alpha-alumina (R3̄c), Zn at the Al position (ZnAl), μ_tot(q = +1) = 2 μB, μ_tot(q = 0) = 1 μB | HSE06 + one-dimensional multiphonon theory (remark: the carrier changes its orbital on the way; such values missed their lab check badly, and real capture can be far faster) | hole capture cross section by direct multiphonon emission at 300 K for the defect in charge state 0 1.2e-15 cm² | hole capture cross section by direct multiphonon emission at 150 K for the defect in charge state 0 1.8e-15 cm² | hole capture cross section by direct multiphonon emission at 450 K for the defect in charge state 0 9.4e-16 cm² | hole capture coefficient Cp at 300 K by direct multiphonon capture, initial charge state 0 9.8e-09 cm³/s | apparent activation energy Eσ for hole capture at charge 0, from the cross-section near 300 K -0.02 eV
the reaction NH2N* → NHN* + H* on Pt(111) | rev-vdW-DF2 | length of the breaking N-H bond in the transition state 1.51 Å | magnitude of the imaginary frequency at the transition state in the rigid-slab approximation 559 cm⁻¹ | q_Bader(ads) at the TS 0.07 e | zero-point energy contribution to the forward activation barrier -0.20 eV
monoclinic gallium oxide, Ca at the Ga position (CaGa), gallium site having 6 oxygen neighbours, mean distance 2.00 Å, excess of spin-up over spin-down worth 2 μB at charge +1 and 1 μB at charge 0, charge 0 relaxed to a metastable form | HSE06 (remark: such energies were too low in their lab check) | vertical emission energy for radiative electron capture at charge state +1 2.52 eV
bare Nb(110) following fluorine adsorption, 26.1 × 10¹⁴ cm⁻² F added, reaction F(g) → F(surface), 0.92 nm² slab cell | rev-vdW-DF2//r2SCAN+rVV10 (remark: r2SCAN+rVV10 missed its lab check; a rebuilt layer, which a real surface needn't reach) | average reaction energy from zero to this coverage -5.35 eV
α-cristobalite SiO2(101) with 4.9 single silanols per nm², reaction O-VCl3* + H2O + H2O → O-VCl2(OH)* + HCl + H2O (co-reactant's ligand exchange; following O-H* + VCl4 → O-VCl3* + HCl; the grafted V is bonded to one O and one OH of the surface), 1.63 nm² cell | HSE06-D3(BJ)//r2SCAN+rVV10 with a ωB97M-V cluster correction (remark: r2SCAN+rVV10 missed its lab check on barriers) | Ea from the adsorbed state 1.02 eV | transition-state energy relative to the separated reactants -0.53 eV | backward barrier from the adsorbed products 0.08 eV | overall activation energy, largest rise from any state to a later one, with desorption included 1.54 eV
hydroxylated m-HfO₂(1̄11) with 2.3 terminal OH, 2.3 bridging OH and 2.3 H₂O per nm², C atom (bonded to 3 F and C; one of 2 alike) of intact adsorbed hexafluoroacetylacetone (enol), coverage 0.76 × 10¹⁴ cm⁻² | r2SCAN on r2SCAN+rVV10 geometries (remark: at best metastable, as a reacted form is lower; a bond of the surface opens) | Bader charge on C in the ground state 1.83 e | QTAIM charge of C in the presence of the core hole, including the hole's charge 0.92 e | Bader electrons gained by the adsorbate upon core-hole creation (overestimates the charge transfer) 0.19 | CLS_max − CLS_min for C 1s over like atoms (initial state) 0.05 eV
amorphous In-Ga-Zn oxide (In:Ga:Zn = 1:3:6), Zn atom (bonded to 4 O; 3.37 Å from the defect) at an O vacancy holding one H (charge +1; as H on metal; the missing O was bonded to 1 Ga and 2 Zn; nearest metals Zn at 1.8 Å, Ga at 1.8 Å, Ga at 2.8 Å, Zn at 2.9 Å and Zn at 3.4 Å) | LAK on r2SCAN geometries (remark: such values missed their lab check; a learned potential made the glass; the sign means little, as η is near 1) | ⁶⁷Zn quadrupolar coupling constant C_Q 15.3 MHz
amorphous-phase W₃₀Si₄₅N₂₅, melted and then quenched | PBEsol (remark: not fully relaxed; a learned potential made the glass) | density of states at the Fermi level 0.33 states/(eV atom)
Ta interstitial in a-Zr₄₁Si₁₁N₄₈, starting positions at the largest voids, after relaxation, mean over sites | PBEsol on r2SCAN geometries (remark: the same calculation in r2SCAN missed its lab check; a learned potential made the glass; other atoms move most in some hops; some hops don't start from their lowest state; the glass settled further at some sites; single hops understate the barrier to diffusion) | activation energy of the lowest-barrier elementary jump 1.09 eV | insertion energy at the transition state of the easiest hop, with respect to bulk Ta 1.08 eV
CH adsorbed on the N-precovered (12.1 nm⁻²), Al/Sc-terminated Al₃Sc(111) surface, slab cell with a surface area of 1.16 nm² | RPBE//rev-vdW-DF2 (remark: the same calculation in rev-vdW-DF2 missed its lab check on clean surfaces; the surface itself rearranges; the layer rearranges into a higher form than its reference, and a lower one may exist; the layer has a lower arrangement that the search missed; may include a further rebuilding of the surface) | E_f (vs. CH₄(g), H₂(g)) 0.28 eV | coverage-induced change in adsorption energy from the clean surface (positive if weaker) -1.45 eV
amorphous In-Zn mixed oxide with a molar In-to-Zn ratio of 1:2, O atom (bonded to 1 In and 3 Zn; to 4 Zn without the defect; 2.74 Å from the defect) at interstitial H (charge -1; as H on metal; nearest metals Zn at 1.6 Å, In at 2.2 Å, Zn at 2.4 Å, In at 3.1 Å and Zn at 3.1 Å) | HSE06 on r2SCAN geometries (remark: such values missed their lab check; a learned potential made the glass; usually not the lowest form at this charge) | NQCC C_Q for ¹⁷O 3.47 MHz
Cl-substituted Si site at the tetragonal MoSi₂(110)–bcc Ta(110) coincidence-lattice interface, 1 solute per 1.06 nm², 3:7 surface unit cell match, twist angle 24.7°, Ta strain 1.4% and -3.1% | r²SCAN (remark: this method missed its lab check; an idealized interface, with no sites tried inside the Ta; the conductor would break within itself first) | solute-induced change in the work of separation per solute atom in the Rice-Wang model, solute on the Ta side after fracture (negative = embrittling) -4.73 eV | areal change in interface separation energy caused by the solute, solute left on the Ta surface -0.71 J/m2
8-formula-unit perovskite SrZrO₃ cell containing 1 Al in place of Zr and 1 H on interstitial sites, lowest-energy configuration found, zero stress, space group P1, pseudocubic axes a ≤ b ≤ c, single-domain response at 0 K and constant strain | r2SCAN+rVV10 with PBEsol's Born charges and ε∞ (remark: this method missed its lab check; the cell is polar, so this may be a frozen ferroelectric's response) | mean static relative permittivity 35.7 | static dielectric tensor component εaa 36.7 | static εr along b 32.8 | εc(0) 37.5
polar orthorhombic (Pca21) ZrO₂ with La on 12.5% of the cation sites and compensating vacancies on 3.12% of the O sites, εxx = εyy = 0% referred to the polar phase's (001) plane, this phase's own lowest-energy orientation, one SQS realization, Zr₂₈La₄O₆₂ | r2SCAN+rVV10 (remark: not checked against measurements; the best-oriented polar phase is strongly distorted) | smallest of the three pseudocubic lattice parameters 5.140 Å | intermediate edge length of the pseudocubic cell 5.195 Å | max(apc, bpc, cpc) 5.275 Å
HfC (Fm-3m), Ti on Hf's site | r²SCAN | Ti Bader charge 1.81 e | Ti site moment, m(Ti) 0 μB | V_rel -4.2 Å³ | minimum Ti-C distance 2.28 Å
clean Rh(111), O atom (bonded to Mo) of intact adsorbed MoOCl4, coverage 1.01 × 10¹⁴ cm⁻² | r2SCAN ΔSCF on r2SCAN+rVV10 geometries (remark: its lab check passed, but had no case like this; at best metastable, as a reacted form is lower; a charge-transfer final state, so the main line may lie higher) | O 1s core-level binding energy (CLBE, Fermi-level reference, aligned to one measured peak) 529.99 eV
CH₄/hydroxylated m-ZrO₂(001), bridging OH density 7.5 nm⁻², associative (non-dissociative) adsorption at 0.93 nm⁻² | r2SCAN+rVV10 | distortion energy of the surface on adsorption 0.00 eV | deformation energy of the adsorbate 0.00 eV | adsorbate-slab interaction energy, excluding deformation energies -0.23 eV | adsorption energy contribution from nonlocal vdW correlation -0.13 eV | zero-point energy change upon adsorption (ΔZPE) 0.03 eV | highest harmonic vibrational frequency of the adsorbate 3147 cm⁻¹
4H-silicon carbide, complex of a Si-on-C antisite defect and F at the C position (SiC–FC), 4H polytype, charge 0, spin 1/2, on the quasi-cubic site of C and the quasi-cubic site of C, about C1 symmetry, nucleus: C with 4 Si at 1.86 to 1.91 Å, 1.86 Å from the atom with the most spin | PBEsol on HSE06 geometries | A_iso(¹³C) 38.1 MHz | axial component b of the carbon-13 hyperfine tensor (A∥ = a + 2b) 3.81 MHz | ∫(ρ↑ − ρ↓) dV over the atom's Voronoi cell 0.059 electrons
amorphous Ga-Zn mixed oxide with a molar Ga-to-Zn ratio of 2:1, Ga atom (bonded to 4 O; 2.91 Å from the defect) at interstitial H (charge -1; as H on metal; nearest metals Zn at 1.6 Å, Ga at 1.8 Å, Ga at 2.9 Å, Zn at 3.1 Å and Zn at 3.2 Å) | r²SCAN (remark: not checked against measurements; a learned potential made the glass; usually not the lowest form at this charge; without the cell's charged background, about 0.2 eV higher per unit of positive charge; with the core hole its sign may differ) | Ga 1s binding energy shift in the initial-state approximation, relative to the Ga mean in the pristine film -0.10 eV | initial-state Ga 1s core-level binding energy shift relative to the same atom in the defect-free structure -0.01 eV
NbN (niobium nitride) (P6̄m2), F at a vacancy trap on the N sublattice, fluorine with 6 Nb and 8 N in its coordination shell | r²SCAN | lowest of the three local vibrational mode energies of F (host atoms fixed) 43 meV | second-lowest of the three local vibrational mode energies of F (host atoms fixed) 43 meV | highest F vibrational frequency ħω in the rigid-lattice approximation 44 meV
amorphous In-Ga-Zn-O (In:Ga:Zn = 1:1:2), Ga atom (bonded to 4 O; 3.70 Å from the defect) at an O vacancy holding two H (charge 0; as two H on metals; the missing O was bonded to 2 In and 2 Zn; nearest metals Zn at 1.8 Å, In at 2.2 Å, In at 2.4 Å, Zn at 2.6 Å and Ga at 3.3 Å) | r²SCAN (remark: not checked against measurements; a learned potential made the glass; with the core hole its sign may differ) | Ga 1s binding energy shift in the initial-state approximation, relative to the Ga mean in the pristine film 0.31 eV | initial-state Ga 1s core-level binding energy shift relative to the same atom in the defect-free structure -0.09 eV
gaseous SeHCl, name: chlorohydridoselenium | binary-encounter-Bethe (BEB) theory on G0W0 levels//ωB97X-D3(BJ) (remark: not checked against measurements) | energy of the electron-impact ionisation cross-section maximum 62 eV
β-Si₃N₄(0001) covered with NH₂ (6.0 nm⁻²) and NH (6.0 nm⁻²), band of the symmetric N-H stretch of weakly hydrogen-bonded NH2 bonded to Hf and Si (2 modes per cell) at the reacting site after the step N-HfCl3* + N2H4 → N-HfCl2(NHNH2)* + HCl (earlier: HfCl4 binds at N-H and loses Cl as HCl), 1.5 nm² per periodic cell | PBEsol (remark: not checked against measurements; the product may have lower forms; rough, from few k-points) | sum of the two in-plane components of the infrared intensity per cell 330 km/mol
(O₂)_i in amorphous In–Ga–Zn–O (In:Ga:Zn = 1:2:1), averaged over void-adjacent sites | HSE06 (relaxed in HSE06) + transition-state theory with r2SCAN prefactors (remark: a learned potential made the glass; not checked against measurements; it may sooner change its charge at most sites; a lower hop is often missed; one hop doesn't show how mobile it is) | log10 of the lowest-barrier hop rate per second for O₂ migration, charge 0, at 100 °C -13.4 | log10 of the lowest-barrier hop rate per second for O₂ migration, charge 0, at 250 °C -6.0 | log10 of the lowest-barrier hop rate per second for O₂ migration, charge 0, at 400 °C -1.9